Calculated properties

| Formula | Symmetry | Functional | Result |
|---|---|---|---|
| ZnGeAsP | Cc | r2SCAN meta-GGA | stiffness matrix element C11 150 GPa; stiffness matrix element C12 25.8 GPa; stiffness matrix element C13 54.9 GPa; stiffness matrix element C22 150 GPa; stiffness matrix element C23 55.0 GPa; stiffness matrix element C33 122 GPa |
| Lu2MoO6 | I-42m | r2SCAN meta-GGA | stiffness matrix element C11 182 GPa; stiffness matrix element C12 128 GPa; stiffness matrix element C13 111 GPa; stiffness matrix element C33 237 GPa; stiffness matrix element C44 40.9 GPa; stiffness matrix element C66 99.8 GPa |
| SrCa2(TeO3)3 | P21 | r2SCAN meta-GGA | stiffness matrix element C44 20.3 GPa; stiffness matrix element C55 15.9 GPa; stiffness matrix element C66 14.9 GPa; stiffness matrix element C15 -2.3 GPa; stiffness matrix element C25 4.5 GPa; stiffness matrix element C35 -5.3 GPa |
| CdBeSe2 | Cm | r2SCAN meta-GGA | stiffness matrix element C44 31.8 GPa; stiffness matrix element C55 31.0 GPa; stiffness matrix element C66 21.0 GPa; stiffness matrix element C15 1.8 GPa; stiffness matrix element C25 6.4 GPa; stiffness matrix element C35 -10.2 GPa |
| BaZrGe2O7 | C2 | r2SCAN meta-GGA | stiffness matrix element C44 77.7 GPa; stiffness matrix element C55 72.3 GPa; stiffness matrix element C66 41.8 GPa; stiffness matrix element C15 -1.3 GPa; stiffness matrix element C25 37.2 GPa; stiffness matrix element C35 18.5 GPa |
| β-lithium gallate | - | r2SCAN meta-GGA | stiffness matrix element C44 53.0 GPa; stiffness matrix element C55 44.6 GPa; stiffness matrix element C66 53.8 GPa |
| La3BeInS7 | P63 | r2SCAN meta-GGA | stiffness matrix element C11 97.7 GPa; stiffness matrix element C12 32.9 GPa; stiffness matrix element C13 37.5 GPa; stiffness matrix element C33 77.9 GPa; stiffness matrix element C44 33.0 GPa |
| In2TeSe2 | I41md | r2SCAN+rVV10 and r2SCAN | stiffness matrix element C11 38.9 GPa; stiffness matrix element C12 9.6 GPa; stiffness matrix element C13 9.1 GPa; stiffness matrix element C33 30.6 GPa; stiffness matrix element C44 12.8 GPa; stiffness matrix element C66 6.9 GPa |
| Fe3B7O14 | Cc | r2SCAN+U and HSE06 | stiffness matrix element C46 -9.6 GPa |
| wurtzite-derived Zn3WN4 | - | r2SCAN meta-GGA | stiffness matrix element C44 59.3 GPa; stiffness matrix element C55 61.6 GPa; stiffness matrix element C66 63.9 GPa |
| La2Bi2Ti3O12 | Fmm2 | r2SCAN meta-GGA | stiffness matrix element C11 250 GPa; stiffness matrix element C12 62.2 GPa; stiffness matrix element C13 41.2 GPa; stiffness matrix element C22 136 GPa; stiffness matrix element C23 52.2 GPa; stiffness matrix element C33 229 GPa |
| Ca5(BO3)3F | Cm | r2SCAN meta-GGA | stiffness matrix element C46 5.7 GPa |
| MgCr2Ge4O12 | C2 | r2SCAN+U and HSE06 | stiffness matrix element C46 -15.5 GPa |
| MnPtHfO6 | P42nm | r2SCAN+U and HSE06 | stiffness matrix element C11 284 GPa; stiffness matrix element C12 226 GPa; stiffness matrix element C13 174 GPa; stiffness matrix element C33 434 GPa; stiffness matrix element C44 102 GPa; stiffness matrix element C66 225 GPa |
| Ba2MgAs2 | Cmc21 | r2SCAN+rVV10 and r2SCAN | stiffness matrix element C44 20.7 GPa; stiffness matrix element C55 30.8 GPa; stiffness matrix element C66 29.0 GPa |
| InAlSeS2 | Cmc21 | r2SCAN+rVV10 and r2SCAN | stiffness matrix element C44 10.8 GPa; stiffness matrix element C55 28.1 GPa; stiffness matrix element C66 12.7 GPa |
| strontium trisulfide | P-421m | r2SCAN meta-GGA | stiffness matrix element C11 75.1 GPa; stiffness matrix element C12 44.4 GPa; stiffness matrix element C13 18.9 GPa; stiffness matrix element C33 74.3 GPa; stiffness matrix element C44 22.4 GPa; stiffness matrix element C66 44.5 GPa |
| Ag2BeGeSe4 | I-4 | r2SCAN meta-GGA | stiffness matrix element C11 83.4 GPa; stiffness matrix element C12 51.9 GPa; stiffness matrix element C13 51.1 GPa; stiffness matrix element C33 68.0 GPa; stiffness matrix element C44 19.6 GPa; stiffness matrix element C66 30.3 GPa |
| Ag4CdGe2S7 | Cc | r2SCAN meta-GGA | stiffness matrix element C11 75.9 GPa; stiffness matrix element C12 39.9 GPa; stiffness matrix element C13 48.4 GPa; stiffness matrix element C22 64.6 GPa; stiffness matrix element C23 43.3 GPa; stiffness matrix element C33 79.2 GPa |
| Ga2Se2S | Cc | r2SCAN meta-GGA | stiffness matrix element C11 53.9 GPa; stiffness matrix element C12 21.0 GPa; stiffness matrix element C13 14.5 GPa; stiffness matrix element C22 68.1 GPa; stiffness matrix element C23 18.7 GPa; stiffness matrix element C33 108 GPa |
| Cr2VS4 | Cm | r2SCAN and HSE06 | stiffness matrix element C11 142 GPa; stiffness matrix element C12 44.4 GPa; stiffness matrix element C13 41.3 GPa; stiffness matrix element C22 154 GPa; stiffness matrix element C23 56.0 GPa; stiffness matrix element C33 161 GPa |
| SrCaV2O6 | Pmc21 | PBEsol+U | stiffness matrix element C11 256 GPa; stiffness matrix element C12 120 GPa; stiffness matrix element C13 133 GPa; stiffness matrix element C22 300 GPa; stiffness matrix element C23 115 GPa; stiffness matrix element C33 301 GPa |
| Cu2HgSiTe3S | Cm | r2SCAN+rVV10 and r2SCAN | stiffness matrix element C11 90.2 GPa; stiffness matrix element C12 29.7 GPa; stiffness matrix element C13 51.0 GPa; stiffness matrix element C22 108 GPa; stiffness matrix element C23 50.5 GPa; stiffness matrix element C33 77.8 GPa |
| Cu2GaAlSe4 | I-42m | r2SCAN meta-GGA | stiffness matrix element C11 97.8 GPa; stiffness matrix element C12 60.9 GPa; stiffness matrix element C13 58.0 GPa; stiffness matrix element C33 97.7 GPa; stiffness matrix element C44 42.2 GPa; stiffness matrix element C66 44.6 GPa |
| Ag2CdSiSe2S2 | C2 | r2SCAN meta-GGA | stiffness matrix element C46 -1.7 GPa |
| Sm3Sb5O12 | I-43m | r2SCAN meta-GGA | stiffness matrix element C11 136 GPa; stiffness matrix element C12 33.3 GPa; stiffness matrix element C44 40.6 GPa |
| MgGaAlS4 | I-4 | r2SCAN meta-GGA | stiffness matrix element C16 -2.5 GPa |
| SrCaMgSbAs | Cmc21 | r2SCAN+rVV10 and r2SCAN | stiffness matrix element C11 97.2 GPa; stiffness matrix element C12 34.4 GPa; stiffness matrix element C13 20.5 GPa; stiffness matrix element C22 81.2 GPa; stiffness matrix element C23 17.6 GPa; stiffness matrix element C33 74.9 GPa |
| BiMg2AlO6 | R3 | r2SCAN meta-GGA | stiffness matrix element C15 -16.0 GPa |
| MgZn3S4 | I-42m | r2SCAN meta-GGA | stiffness matrix element C11 97.9 GPa; stiffness matrix element C12 61.3 GPa; stiffness matrix element C13 61.5 GPa; stiffness matrix element C33 97.7 GPa; stiffness matrix element C44 43.2 GPa; stiffness matrix element C66 43.1 GPa |
| RbZn2(BO3)Br2 | R32 | r2SCAN meta-GGA | stiffness matrix element C11 87.3 GPa; stiffness matrix element C12 36.3 GPa; stiffness matrix element C13 21.3 GPa; stiffness matrix element C33 32.5 GPa; stiffness matrix element C44 6.3 GPa; stiffness matrix element C14 3.5 GPa |
| chalcopyrite ZnSnP2 | I-42d | r2SCAN meta-GGA | stiffness matrix element C11 112 GPa; stiffness matrix element C12 54.3 GPa; stiffness matrix element C13 54.4 GPa; stiffness matrix element C33 115 GPa; stiffness matrix element C44 57.2 GPa; stiffness matrix element C66 56.8 GPa |